* C$_2$H$_4$ adsorbed on the bare (111) facet of Rh, coverage 1.01 per nm², intact: RPBE shortest bond from adsorbate C to surface Rh 2.18 Å